| Formula | Space group | Case | Functional | Result |
|---|---|---|---|---|
| trigonal BaHg₂I₂ | P3̄m1 | - | r2SCAN+rVV10 | formation energy -1.07 eV per atom |
| tetragonal ZnGaBS₄ | I4̄ | - | HSE06 hybrid DFT | calculated band gap 3.74 eV |
| cubic KBaAs | F4̄3m | - | r2SCAN+rVV10 | magnetic moment 0.00 μB per atom |
| PdAgCd2 | Fm-3m | wavelength: 633, thickness: 10 | DFT (PBEsol) | least plasma energy over polarisations 8.63 eV; ratio of the second-greatest to the greatest of the three principal plasma energies 1; reflectance at 633 nm 93 %; plasmonic quality −ε1/ε2 at 633 nm 7.82; lightness L* 87; redness a* 9 |
| monoclinic LaCdI₅ | C2/m | - | HSE06+D3 | formation energy -1.28 eV per atom |
| tetragonal Na₂MnSbCl | P4/nmm | - | r2SCAN+rVV10 | magnetic moment 0.00 μB per atom |
| KCuZrTe3 | Cmcm | - | HSE06+D3 | magnetic moment 0.00 μB per atom |
| trigonal MnCl₃ (manganese(III) chloride) | P3₁ | - | r2SCAN+rVV10 | largest atomic moment 3.62 μB; magnetisation 0.53 T; lead of parallel spins over the best other order 34 meV per magnetic atom |
| rhombohedral Ni₂Po₂Br | R3̄m | - | r2SCAN meta-GGA | volume 22.8 Å³ per atom |
| brucite (magnesium hydroxide) | - | - | r2SCAN+rVV10, averaged at 300 K | mean hole mass 3.93 mₑ |
| monoclinic Cs₂SrPbF₆ | Pc | - | HSE06 hybrid DFT | calculated band gap 5.21 eV |
| hexagonal Sc₂O₂S (scandium oxysulfide) | P6₃/mmc | - | the Bethe-Salpeter equation (on r2SCAN's bands) | total oscillator strength of the first bright exciton 0.99 per nm³; height of the lowest singlet exciton above the lowest triplet 23.7 meV; best-polarised oscillator strength of the first bright exciton 1.5 per nm³; binding energy of the lowest singlet exciton by the Bethe-Salpeter equation 0.280 eV; separation of the first bright exciton from the lowest singlet 7 meV |